First-principles data

Bi3AsTe6 (R3m)
functional: r2SCAN+D4
average volume per atom: 33.6 Å3/atom